Q: What does TASK on r²SCAN geometries give for Si3Ge (P-4m2) with Tl on 3.12% of the Ge sites (3.8×10²⁰ cm⁻³) (ordered alloy, periodic array of neutral dopants, at the undoped r2SCAN lattice, no spin-orbit coupling) (remark: not checked against measurements)?
A: The free-hole density normalized to the dopant density (p/N_dop) is 1.

Q: What does ωB97M-V/SMD//B3LYP-D4 give for the Si-N hydrolysis step in acidic wet etching of SiCN (modeled by the SiF3-NHCH3 cluster) with aqueous H3O⁺ (3 further explicit waters, etchant at 1 mol/L, associative path) (remark: this method missed its lab check; probably too high, as the hydronium must stay beside the bond)?
A: The free energy of the pre-reaction complex with respect to the isolated reactants at 25 °C is 42.2 kJ mol⁻¹, the Gibbs free energy change at 25 °C from the separated reactants to transition state 1 (Si-O bond-forming step) is 45.7 kJ mol⁻¹, the G_rel of the 1st intermediate (adduct, T = 25 °C, referenced to separated reactants) is -18.7 kJ mol⁻¹, the ΔG of TS2 vs. separated reactants (H transfer, 25 °C) is -18.1 kJ mol⁻¹, the Gibbs free energy of the second intermediate (adduct) relative to the separated reactants at 25 °C is -35.1 kJ mol⁻¹ and the Gibbs energy ΔG at 25 °C of transition state 3 (silicon–nitrogen bond cleavage accompanied by hydrogen transfer) referenced to infinitely separated reactants is 19.8 kJ mol⁻¹.

Q: What does LDA on r²SCAN+rVV10 geometries give for a free-standing (001) film of 6 cation layers cut from antipolar orthorhombic (Pbca) ZrO2 (indexed on a 10.1 × 5.3 × 5.1 Å cell, with 2 × (O replaced by NH) on each face per 53 Å² cell) (remark: not checked against measurements; sensitive to the arrangement of H)?
A: The magnitude of the vacuum-level offset between the two faces is 0.00 eV.

Task: estimate the collision-limit rate theory on PBE0-D3(BJ)//ωB97X-D3(BJ) result for the gas-phase ligand exchange Ta(N(CH3)2)5 + Al(CH3)3 → Ta(N(CH3)2)4(CH3) + Al(N(CH3)2)(CH3)2 (remark: not checked against measurements; no saddle was found, and the real rate may be far lower).
Answer: upper bound on log10 k_HPL at 100 °C (k in cm³/molecule/s) -9.6, upper bound on log10 k_HPL at 200 °C (k in cm³/molecule/s) -9.5, upper bound on log10 k_HPL at 300 °C (k in cm³/molecule/s) -9.5 and upper bound on log10 k_HPL at 400 °C (k in cm³/molecule/s) -9.4

Task: estimate the r²SCAN+rVV10 result for sphalerite-structure AlN:(In,Gd) with 16.7 at.% In and 16.7 at.% Gd relative to all cations (stress-free, one quasi-random Al32In8Gd8N48 cell).
Answer: effective coordination of N atoms 3.5 and mean bond distance of N to its bonded neighbours 1.957 Å

Q: What does rev-vdW-DF2//r²SCAN+rVV10 give for the ligand transfer F* + Al(C2H5)3 → C2H5* + AlF(C2H5)2, which hands C2H5 to a top Sc atom (originally bonded to 5 F) on fivefold-coordinated site on ScF3(100) (1.62 nm² cell) (remark: not checked against measurements; the product has a lower form)?
A: The reaction energy from the separated reactants to the separated products is 1.15 eV and the E_des(product) is 1.84 eV.

Q: What does DD-r²SCAN give for a substitutional tungsten impurity at the hafnium site neighboring a substitutional carbon impurity at the oxygen site in ZrHfO4 (Pc) (an ordered alloy, in its lowest form at each charge) (remark: the supercell may bias an open shell's anisotropy; not checked against measurements)?
A: The minimum eigenvalue of the elastic dipole tensor P(q = -1), electron chemical potential at the VBM (positive for a defect that expands the host) is 1.2 eV, the median eigenvalue of Pij for q = -1 and EF = Ev (positive = lattice expansion) is 6.4 eV and the elastic dipole tensor, max. principal value (q = -1, EF at VBM, > 0 for expansion) is 10.3 eV.

Q: What does PBEsol on HSE06 geometries give for Ge on La's site next to Si on La's site in hexagonal La2O3 (P-3m1) (charge +1, spin 1/2, about C1 symmetry, nucleus: Si with 4 O at 1.64 to 1.67 Å and 2 La at 3.24 to 3.25 Å, part of the defect, 3.73 Å from the atom with the most spin) (remark: this charge is never the stable one)?
A: The local spin population from Voronoi analysis is 0.002 electrons.

Q: What does rev-vdW-DF2 give for the forward step from cyclo[CCHCHCHCH]* to cyclo[CCCHCHCH]* + H* on the Al/Cu-terminated (101) surface of θ-CuAl2 (remark: not checked against measurements)?
A: The ΔE_rxn (species adsorbed separately) is 0.25 eV.

Task: estimate the r2SCAN result for N migration by the interstitial mechanism in IrO2 (P42/mnm) (at rest N takes a site of O and pushes that atom out, at the highest saddle for diffusion in three dimensions, N next to 2 O and 2 Ir).
Answer: net Bader charge of nitrogen -0.25 e and volume of the N atom's Bader basin 8.2 Å^3

Q: What does r²SCAN-D4//ωB97X-D3(BJ) give for the gas-phase dissociative ionization e⁻ + ZnCl(NMe2) → ZnCl + NMe2⁺ (rearranged) + 2 e⁻ (remark: not checked against measurements)?
A: The thermochemical onset at 0 K is 8.60 eV.

Task: estimate the PBEsol on r²SCAN+rVV10 geometries result for a short-circuited capacitor of orthorhombic Pca2_1 Hf0.5Zr0.5O2(001) with HfN(001) electrodes (8 cation planes thick, ordered alloy, rock-salt HfN strained to fit the film, abrupt single-domain model, polarization counted from cubic fluorite) (remark: not checked against measurements; the film became distorted at an interface).
Answer: out-of-plane electric field E_film (negative if opposed to the polarization P) -5.2 MV/cm

Q: What does LAK on r²SCAN geometries give for a Ga atom (bonded to 4 O; 3.26 Å from the defect) at an O vacancy (charge 0; the missing O was bonded to 1 Ga and 2 Zn; nearest metals Ga at 1.4 Å, Zn at 1.5 Å, Zn at 1.8 Å, Ga at 3.3 Å and Ga at 3.4 Å) in gallium zinc oxide (amorphous, 1 Ga per 1 Zn) (remark: such values missed their lab check; a learned potential made the glass)?
A: The C_Q(⁷¹Ga) is 22.6 MHz.

Task: estimate the r2SCAN result for a Zn atom (with a share of the trapped electrons; neighbours O at 1.95, 2.15 and 2.17 Å; nearest metal Zn at 2.40 Å; 1.77 Å from the defect) at an O vacancy holding one H (charge -1; as H on metal; the missing O was bonded to 4 Zn; nearest metals Zn at 1.6 Å, Zn at 1.8 Å, Zn at 1.8 Å, Zn at 2.3 Å and Zn at 3.1 Å) in amorphous oxide with a metal composition of In:Ga:Zn = 1:3:6 (remark: not checked against measurements; a learned potential made the glass; metals trap two of the electrons, and in HSE06 such forms are almost never as stable as charge +1; without the cell's charged background, about 0.2 eV higher per unit of positive charge; with the core hole its sign may differ).
Answer: initial-state ΔBE(Zn 1s) vs. the Zn mean in the defect-free film 0.86 eV and initial-state ΔBE(Zn 1s) vs. the same atom without the defect 0.41 eV

Q: What does r2SCAN give for a Ga atom (bonded to 4 O; 3.49 Å from the defect) at an O vacancy (charge +2; the missing O was bonded to 2 Ga and 1 Zn; nearest metals Zn at 2.2 Å, Ga at 2.7 Å, Ga at 3.3 Å, Ga at 3.5 Å and Zn at 3.5 Å) in gallium zinc oxide (amorphous, 2 Ga per 1 Zn) (remark: not checked against measurements; a learned potential made the glass; without the cell's charged background, about 0.2 eV higher per unit of positive charge; with the core hole its sign may differ)?
A: The initial-state ΔBE(Ga 1s) vs. the Ga mean in the defect-free film is 0.51 eV and the initial-state ΔBE(Ga 1s) vs. the same atom without the defect is 0.36 eV.

Task: estimate the ωB97M-V/C-PCM//B3LYP-D4 result for Si-Cl acid hydrolysis of Si(SiH3)3-Cl with H3O⁺ (halogen-etched Si cluster model, aqueous) (2 further explicit waters, etchant at 1 mol/L, associative path) (remark: this method missed its lab check; rough, as its top isn't a saddle; probably too high, as the hydronium must stay beside the bond).
Answer: largest free energy barrier at 25 °C measured from the reactants or any preceding minimum 95.2 kJ mol⁻¹ and log10 of the pseudo-first-order Eyring rate constant per bond in s⁻¹ at 25 °C and 1 mol/L etchant -3.9

Task: estimate the r2SCAN result for an In atom (with a share of the trapped electrons; neighbours O at 2.18, 2.24, 2.25 and 2.36 Å; nearest metal In at 3.08 Å; 1.6 Å from the defect) at an O vacancy holding one H (charge -1; as H on metal; the missing O was bonded to 2 In and 2 Ga; nearest metals In at 1.6 Å, In at 2.0 Å, Ga at 2.2 Å, Ga at 3.0 Å and Ga at 3.3 Å) in indium gallium oxide (amorphous, 2 In per 1 Ga) (remark: a learned potential made the glass; it may ionize in a larger cell; metals trap two of the electrons, and in HSE06 such forms are almost never as stable as charge +1; includes a lasting rearrangement of the glass).
Answer: change in s-orbital occupation in the atomic sphere relative to the same atom in the defect-free structure 0.17

Task: estimate the LAK with a full core hole on r²SCAN geometries result for an O atom (of a hydroxyl; neighbours In at 2.18 Å (which has 6 O), In at 2.25 Å (6 O); H at 0.967 Å; 0.97 Å from the defect) at interstitial H (charge +1; as a hydroxyl; nearest metals In at 2.7 Å, In at 2.8 Å, In at 3.0 Å, Ga at 3.2 Å and Ga at 3.3 Å) in reduced-density amorphous InGaZnO4 (ρ = 5.53 g cm⁻³) (1 eV broadening, energy scale calibrated to ZnO's measured peak) (remark: not checked against measurements; a learned potential made the glass; includes a lasting rearrangement of the glass).
Answer: cross section at the 1st of 3 maxima in the O K-edge NEXAFS spectrum 1.51 Mb, oxygen K-edge photoabsorption cross section at peak 2 of 3 0.72 Mb and O K-edge XAS peak height (absolute cross section, 3rd of 3 peaks) 0.71 Mb

Q: What does PBEsol on rescaled r²SCAN geometries give for an extra N atom in amorphous W4N (in one cell, at the highest saddle of the easiest endless path, with nearby atoms W 1.97, W 1.98, W 2.11, W 2.12 Å away, without zero-point energy) (remark: not checked against measurements; exchange with the host's own atoms wasn't searched, and may be easier; for H in metallic glasses such barriers are mostly above the measured ones; a learned potential made the glass)?
A: The Ea for permeation from N2(g) per atom is 0.45 eV and the activation energy for diffusion is 2.33 eV.

Q: What does HSE06 + one-dimensional multiphonon theory give for a substitutional antimony impurity at the yttrium site in cubic Y2O3 (Ia-3) (on the Y site with 6 O neighbours at a mean 2.28 Å, net spin 0 μB at charge 0 and 1 μB at charge -1, in a metastable form at charge -1) (remark: one charge is never the lowest (negative U); the carrier changes its orbital on the way; from an extrapolated curve; other routes probably dominate; such values missed their lab check badly, and real capture can be far faster)?
A: The σn (direct multiphonon, 300 K, q = 0) is 3.9e-19 cm², the σn (direct multiphonon, 150 K, q = 0) is 1.1e-20 cm², the σn (direct multiphonon, 450 K, q = 0) is 1.6e-18 cm², the electron capture coefficient Cn at 300 K by direct multiphonon capture, initial charge state 0 is 6.3e-12 cm³/s and the activation energy of the electron capture cross-section near 300 K, charge state 0 is 0.11 eV.

Q: What does PBEsol on r²SCAN geometries give for iridium diffusion via vacancies in TaSi2 (P6222) (on Si's site, paired with a vacancy of Si) (remark: not checked against measurements)?
A: The solute–vacancy binding enthalpy at 0 K (positive when the pair is bound) is 0.31 eV.

Task: estimate the HSE06 result for P on Si's site with added H near the interface of SiO2 on Si(001) (model 3) (3.4 Å into the Si from interface 1) (remark: one site in one model; this method missed its lab check).
Answer: +2/0 trap level above the silicon valence band edge 0.26 eV

Task: estimate the r²SCAN+rVV10 result for the reaction NMe2* + H* → HNMe2 (ligand's removal by adsorbed hydrogen; following HNMe2 → NMe2* + H*) on pristine Cu(111) surface (0.88 nm² cell).
Answer: q_Bader of the reacting N atom at the TS -1.01 e and q_Bader of the reacting H atom at the TS -0.10 e

Task: estimate the optB88-vdW//rev-vdW-DF2 result for the reaction Rh(acac)(cod)* + O* → Rh(CH3C(O)CHC(CH2)O)(cod)* + OH* on Rh(111) precovered with 5.1 O per nm² (1.57 nm² cell, acac: acetylacetonate, cod: 1,5-cyclooctadiene) (remark: the same calculation in rev-vdW-DF2 missed its lab check on clean surfaces' barriers).
Answer: activation barrier from reactants adsorbed at infinite separation 0.73 eV

Task: estimate the harmonic transition-state theory on optB88-vdW//rev-vdW-DF2 result for CH2C(O)CCHCHC* dissociation to CHC(O)CCHCHC* + H* at the (111) surface of platinum (remark: the same calculation in rev-vdW-DF2 missed its lab check on barriers).
Answer: log10 of the forward rate coefficient in s⁻¹ at 200 °C 7.2, log10 of the forward rate coefficient in s⁻¹ at 300 °C 8.2, log10 of the forward rate coefficient in s⁻¹ at 400 °C 9.0 and log10(k_rev/s⁻¹) at 300 °C, per site at unit coverages 6.6

Task: estimate the LAK on r²SCAN geometries result for an O atom (bonded to 3 Ga; 3.49 Å from the defect) at an O vacancy holding two H (charge 0; as two H on metals; the missing O was bonded to 1 In, 2 Ga and 1 Zn; nearest metals Ga at 2.0 Å, Ga at 2.2 Å, In at 2.3 Å, Zn at 2.8 Å and Ga at 3.4 Å) in amorphous In-Ga-Zn oxide (In:Ga:Zn = 2:3:1) (remark: such values missed their lab check; a learned potential made the glass).
Answer: C_Q (e²qQ/h) of ¹⁷O 4.47 MHz

Task: estimate the PW6B95-D3(BJ)//ωB97X-D3(BJ) result for the metathesis reaction Si(OCH3)4(g) + SiH3N(CH3)2(g) → Si(N(CH3)2)(OCH3)3(g) + SiH3OCH3(g) (remark: not checked against measurements).
Answer: enthalpy of reaction at 298 K 5.1 kJ mol⁻¹

Q: What does DD-PBE0 on HSE06 geometries give for the nitrogen self-interstitial neighboring a substitutional manganese impurity at the gallium site in alpha-GaN (charge +1, spin 2, about Cs symmetry, nucleus: Ga with 4 N at 1.94 to 1.96 Å, 3.17 Å from the atom with the most spin, mean of 2 alike) (remark: a state with opposed spins is lower; not HSE06's ground state)?
A: The ⁶⁹Ga quadrupolar coupling constant CQ is 6.93 MHz and the local spin population from Voronoi analysis is 0.009 electrons.

Q: What does r2SCAN give for an In atom (bonded to 5 O; to 6 O without the defect; 2.65 Å from the defect) at an O vacancy (charge 0; the missing O was bonded to 3 In; nearest metals In at 1.5 Å, In at 1.9 Å, In at 2.7 Å, In at 2.8 Å and Zn at 2.9 Å) in indium zinc oxide (amorphous, 5 In per 1 Zn) (remark: such values missed their lab check, which had only other elements; a learned potential made the glass; the sign means little, as η is near 1)?
A: The C_Q (e²qQ/h) of ¹¹⁵In is 250 MHz and the asymmetry parameter of the nuclear quadrupole interaction is 0.93.

Q: What does ωB97M-V/SMD//B3LYP-D4 with no outer waters give for the aqueous conversion of [Cd(C3H4N2)2(H2O)4]²⁺ (octahedral, singlet, ligand bound by 2 ring N, protonated at ring N ×2) to [Cd(C3H4N2)2(H2O)3]²⁺ (trigonal bipyramidal, singlet, ligand bound by 2 ring N, protonated at ring N ×2) (balanced by liquid water; ligand, in any protonation state: pyrazole) (remark: not checked against measurements)?
A: The standard Gibbs energy change at 25 °C is 7.5 kJ mol⁻¹.

Task: estimate the rev-vdW-DF2//r²SCAN+rVV10 result for the removal of one surface atom as IrF4(g) on F adsorbed on clean Ir(100), coverage 10.2 nm⁻² (1.18 nm² cell) (remark: not checked against measurements; an upper bound).
Answer: ΔE_removal at the most favorable site found, with any ligands drawn from the surface 4.19 eV

Q: What does PBEsol on r²SCAN geometries give for interstitial Ta in amorphous Ni50Zr50 (relaxed from the largest voids, mean over sites) (remark: the same calculation in r2SCAN missed its lab check; a learned potential made the glass; single hops understate the barrier to diffusion)?
A: The smallest single-jump activation barrier is 1.32 eV.